crystal	space group	case	theory	remark	result
diamond cubic silicon	-	Ge-Zn pair (Ge_Si–Zn_Si), charge +1, spin 3/2, about C3v symmetry, nucleus: Si with 3 Si at 2.34 Å and 1 Zn at 2.44 Å, 2.44 Å from the atom with the most spin, mean of 3 alike	PBEsol on HSE06 geometries	the ground state is unsure; probably depends on the cell's size; sensitive to the k-mesh; the isotropic part lacks core polarization	²⁹Si isotropic hyperfine coupling constant -14.1 MHz; axial spin-dipolar term b of the ²⁹Si A-tensor (A∥ = a_iso + 2b) -6.28 MHz
initially unpassivated NiAl(110) with oxygen adsorbed to an areal density of 4.3 atoms/nm²	-	removal of one surface atom as NiO(g), cell area 0.92 nm²	RPBE//r²SCAN+rVV10	not checked against measurements; an upper bound	lowest removal energy found among the sites, with any ligands supplied by the surface 6.58 eV
regular Al-O bond near the interface between a-Al2O3 and the bixbyite-structure In2O3(001) beneath it	-	2.0 Å into the amorphous Al2O3 from interface 2, total charge 0, reaction: Al-O + H2 → Al-H + H-O	r²SCAN + transition-state theory with a kT/h prefactor	one path at one site in one model; may include a change elsewhere in the stack; an end point may not be fully relaxed; the path dips below its start; not checked against measurements	lg(kf/s⁻¹), ZPE-corrected, at 125 °C 10.1; lg(kf/s⁻¹), ZPE-corrected, at 400 °C 11.5
bare Pt(111)	-	O atom (in C9H9O3Ru; bonded to C; O-C 1.15 Å) of the adsorbed product of the step Ru(dmbd)(CO)3 → C9H9O3Ru* + H* (Ru(dmbd)(CO)3 dissociates at a C-H bond of one of the diene's methyls; dmbd = 2,3-dimethylbutadiene), coverage 0.94 per nm²	PBEsol ΔSCF on r²SCAN+rVV10 geometries	its lab check passed, but had no case like this; the program warned about the relaxation's electronic state; the product may have lower forms; a charge-transfer final state, so the main line may lie higher	O 1s binding energy (referenced to the Fermi level, calibrated to one measured line) 532.75 eV
single Mo atom on free-standing graphene with a double vacancy in its 555-777 reconstruction	-	saddle-point geometry for through-sheet diffusion	r²SCAN+rVV10	the spin state depends on the k-mesh; the saddle is unconfirmed	Hirshfeld moment on Mo 1.20 μ_B; net spin magnetization 2 μ_B
AlBrCl3(a) → AlBrCl2(a) + Cl(a) on the Al-terminated (110) face of Al3Ta	-	-	r²SCAN+rVV10//rev-vdW-DF2	the same calculation in rev-vdW-DF2 missed its lab check	barrier height from the adsorbed reactant to the transition state 0.04 eV
SiI* + H* → HI* + Si* step on the Si-terminated (10-12) facet of NbSi2	-	-	harmonic transition-state theory on RPBE//rev-vdW-DF2	the saddle is mainly another motion than the bond's breaking	log10 of the reverse reaction rate per site in s⁻¹ at unit coverages and 300 °C 9.0
nitrogen–ruthenium neutral-atom pair in isolation	-	lowest state found, E(AB) − E(A) − E(B)	scalar-relativistic LDA	not checked against measurements	two-body interaction energy at 0.45 Å separation 841.1 eV; two-body interaction energy at 0.5 Å separation 623.4 eV; two-body interaction energy at 0.6 Å separation 347.3 eV; two-body interaction energy at 0.7 Å separation 188.0 eV; two-body interaction energy at 0.8 Å separation 99.53 eV; two-body interaction energy at 0.9 Å separation 51.26 eV
gaseous PbO2	-	name: lead dioxide	ωB97M-V//ωB97X-D3(BJ)	not checked against measurements; unsure, as CCSD(T) disagrees	first adiabatic ionization energy (cation relaxes to a rearranged structure) 7.08 eV
monoclinic polymorph of HfO2 (space group P21/c)	-	at its own relaxed lattice constants	r²SCAN+rVV10	not checked against measurements	orientationally averaged ε∞ 4.58
an O vacancy near the interface of orthorhombic Hf0.5Zr0.5O2(100) on amorphous SiO2	-	1.8 Å into the amorphous SiO2 from interface 1, total charge 0, reaction: Si-Si + H2O → Si-OH + H-Si	HISS	one path at one site in one model; not checked against measurements	energy of the reaction-path starting point relative to the neutral site and H2O at infinite separation -0.59 eV; ΔETS vs. neutral site + H2O(g) 1.71 eV; energy of the final state with respect to the neutral site plus free H2O -0.34 eV
otherwise unpassivated Si(001)-(2×1)	-	reaction SiH2* → SiH* + H* (decomposition of an adsorbed fragment; the group's H moves to a surface Si atom that is bonded to its site) bridging neighbouring atoms of two dimers in one row (Si and Ge), surface supercell of 2.36 nm²	transition-state theory on RPBE//r²SCAN+rVV10	r2SCAN+rVV10 missed its lab check on barriers; a state with two lone dangling bonds may have a lower, spin-polarized form	log10 of the rate coefficient for crossing the barrier, in s⁻¹, at 400 °C 8.0; log10 of the rate coefficient for crossing the barrier, in s⁻¹, at 600 °C 9.2; log10 of the rate coefficient for crossing the barrier, in s⁻¹, at 800 °C 10.0; log10 of the rate coefficient for crossing the barrier, in s⁻¹, at 1000 °C 10.5
SiGe:In (F-43m, [In] = 1.5×10²¹ cm⁻³, 6.25% of the Ge sublattice)	-	ordered alloy, neutral dopants in a periodic supercell, undoped r2SCAN lattice parameters, without SOC	HSE06 on r²SCAN geometries	not checked against measurements	relative band velocity at EF (doped/undoped, with the dopant-array band-folding correction) 1; unfolded-band spectral weight at kF 72 %; site-projected band weight on In (Fermi surface) 10 %; band weight on replaced host atom (undoped, at FS) 3.7 %
single Ti adatom on free-standing pristine monolayer 1H-WSe2 under 6% biaxial tensile strain	-	saddle-point geometry for through-sheet diffusion	r²SCAN+rVV10	the highest hop lies on one face, not in the crossing	perpendicular distance from the mid-plane of the sheet 3.11 Å; atoms-in-molecules (AIM) charge on Ti 1.06 e; minimum Ti–Se distance 2.46 Å; minimum Ti–W distance 3.30 Å; deformation energy of the sheet 0.21 eV
single Cu adatom on a 1-ML pseudomorphic Re overlayer on Ru(0001)	-	-	RPBE	the same calculation in r2SCAN+rVV10 missed its lab check on metal adatoms; the added element's arrangement is assumed	adatom adsorption energy E_ads (gas-phase atom as zero, negative if bound) -3.047 eV
dissociative attachment process e + ZrCl4(C2H4) → Cl⁻ + ZrCl3(C2H4) in the gas phase	-	-	B2GP-PLYP-D3(BJ)//ωB97X-D3(BJ)	not checked against measurements	thermodynamic threshold (T = 0 K) 0.55 eV
SiHCl adsorbate on Mo(321)	-	-	r²SCAN+rVV10//rev-vdW-DF2	the same calculation in rev-vdW-DF2 missed its lab check	E_form (ref. SiH4(g), HCl(g), H2(g)) -3.35 eV
gaseous Ta(NEtMe)2⁺	-	triplet, rearranged, cation of: bis(ethylmethylamido)tantalum	ωB97M-V//ωB97X-D3(BJ)	the singlet is spin-contaminated, so the true gap may differ much; a ground state's spin is unsure	Eel(S = 0) − Eel(S = 1) 0.00 eV
zinc-blende aluminum arsenide	-	Ag dopant on an Al site	DFT-HSE06	-	Ag–As nearest-neighbour bond length for charge -2 2.51 Å; silver displacement from the lattice site in the -2 charge state 0.06 Å
titanium trialuminide (001)	I4/mmm	outer planes as cut: AlTi/Al2/AlTi/Al2 at depths of 0.0/2.2/4.3/6.5 Å, axes: 3.8 × 3.8 × 8.6 Å	optB88-vdW//rev-vdW-DF2	not checked against measurements	electron work function 4.43 eV
reaction NiCp2* + H* → Ni(Cp)* + CpH* on Ni-terminated δ-Ni2Si(100) (axes b < a < c)	-	-	harmonic transition-state theory on RPBE//rev-vdW-DF2	the path may rise further; only an estimate, as no saddle converged	log10 k_fwd (s⁻¹ per site, unit coverages) at 200 °C 0.2; log10 k_fwd (s⁻¹ per site, unit coverages) at 300 °C 2.6; log10 k_fwd (s⁻¹ per site, unit coverages) at 400 °C 4.3; log10 of the reverse reaction rate per site in s⁻¹ at unit coverages and 300 °C -13.4
dissociation step O2* → 2O* on the silicon-terminated (011) surface of IrSi (indexed with b < a < c)	-	-	rev-vdW-DF2	not checked against measurements	energy of reaction with all species adsorbed separately -2.28 eV
a-In–Ga–Zn–O with cation ratio In:Ga:Zn = 1:3:6	-	O atom (bonded to 1 In, 1 Ga and 2 Zn; 3.00 Å from the defect) at an O vacancy (charge 0; the missing O was bonded to 1 In, 2 Ga and 1 Zn; nearest metals Ga at 1.6 Å, Ga at 1.7 Å, Zn at 1.8 Å, In at 2.8 Å and Ga at 3.2 Å)	HSE06 on r²SCAN geometries	such values missed their lab check; a learned potential made the glass	oxygen-17 quadrupolar coupling C_Q 1.47 MHz
aqueous-phase reaction between H2O and GeH(GeH3)3 forming H2 and Ge(OH)(GeH3)3	-	undissociated species, c = 1 mol/L, pure H2O as implicit solvent only	PBE0-D3(BJ)/SMD//B3LYP-D4	checked against only a few measurements	ΔrG(25 °C) 14.6 kJ mol⁻¹
polar orthorhombic (Pca21) HfO2 with Lu on 12.5% of the cation sites and compensating vacancies on 3.12% of the O sites	-	stress-free, one quasi-random Hf28Lu4O62 cell, uniform polarization reversal with oxygen crossing the cation planes, through Pbcm	DFT (LDA)	not checked against measurements	polarization switching barrier 201.7 meV per formula unit; energy of the polarization-reversed state with respect to the starting state, for a fixed dopant arrangement 13.4 meV per formula unit; spontaneous polarisation along c, taken as half the switched charge 70.7 μC/cm²
AbA-BcB-CaC-BcB stacked 4L MoS2	-	stacking listed bottom to top, anions in uppercase	optB86b-vdW	not checked against measurements	change in average atomic-site electrostatic potential from layer 1 to layer 2 (numbered from the bottom up) -50.2 mV; change in average atomic-site electrostatic potential from layer 2 to layer 3 (numbered from the bottom up) -57.8 mV; change in average atomic-site electrostatic potential from layer 3 to layer 4 (numbered from the bottom up) 48.6 mV
amorphous Ta2O5 with 4.7 OH per nm²	-	reaction MoCl5 → MoCl4* + Cl* at a full inhibitor layer of acetylacetone (enol) (bound by Hacac + OH* → C5H7O2* + H2O; 3.1 per nm²), less one molecule per cell,, 1.27 nm² cell, gas at 10 Pa	transition-state theory on rev-vdW-DF2//r²SCAN+rVV10	not checked against measurements; a product has no bond to the surface, and might desorb; from a constrained structure, not a true saddle; one patch of a glass that a learned potential made; other bonds change too; the product can fall back, so it assumes a further step that takes 1 s; the reference layer relaxed to a lower form; the slab has a lower form; with estimated vibrations	log10(net TOF / s⁻¹) at 250 °C, without competing reactions 3.4; log10(net TOF / s⁻¹) at 400 °C, without competing reactions -0.2; log10(net TOF / s⁻¹) at 550 °C, without competing reactions -2.5
Al0.75Sc0.25N in the sodium chloride structure with Mg occupying 6.25% of the cation positions and 2.08% of the N positions left vacant to balance the charge	-	unstressed, disorder represented by a single Al33Sc12Mg3N47 quasirandom cell	DFT (LDA)	not checked against measurements	a lattice parameter 4.157 Å
H-transfer step from adsorbed CCOH to the Ir(211) surface, CCOH* → CCO* + H*	-	-	harmonic transition-state theory on optB88-vdW//rev-vdW-DF2	the same calculation in rev-vdW-DF2 missed its lab check on barriers	base-10 logarithm of the forward reaction rate constant in s⁻¹ at 200 °C 3.0; base-10 logarithm of the forward reaction rate constant in s⁻¹ at 300 °C 4.8; base-10 logarithm of the forward reaction rate constant in s⁻¹ at 400 °C 6.0; log10 of the reverse reaction rate per site in s⁻¹ at unit coverages and 300 °C 1.9
initially unpassivated RuAl(110) with sulfur adsorbed to an areal density of 12.0 atoms/nm²	-	cell area 1.00 nm²	r²SCAN+rVV10	a rebuilt layer, which a real surface needn't reach; r2SCAN+rVV10's magnetism here may be an artefact	pre-modification mean Bader charge of surface Ru that becomes bonded to 3 added S -1.83 e; average Bader charge on surface Ru atoms with 3 added S, after surface modification -0.79 e; dbb(Ru–Al), mean over intact back bonds, before modification, surface Ru bonded to 3 added S 2.577 Å; average backbond length to Al after the modification for surface Ru bound to 3 of the added S (intact backbonds only) 2.655 Å
amorphous In-Ga oxide (In:Ga = 1:2)	-	O atom (bonded to 1 In and 2 Ga at 1.85 to 2.07 Å) (the lower in coupling of 2 such), defect-free, quenched sample 1	HSE06 on r²SCAN geometries	such values missed their lab check; a learned potential made the glass	oxygen-17 quadrupolar coupling C_Q 4.83 MHz
an isolated pair of neutral Kr and Pd atoms	-	lowest electronic state found	scalar-relativistic r²SCAN	-	energy gap between the two lowest electronic configurations found at 0.35 Å 0.66 eV; energy gap between the two lowest electronic configurations found at 0.4 Å 0.78 eV; energy gap between the two lowest electronic configurations found at 0.45 Å 0.88 eV; energy gap between the two lowest electronic configurations found at 0.7 Å 0.91 eV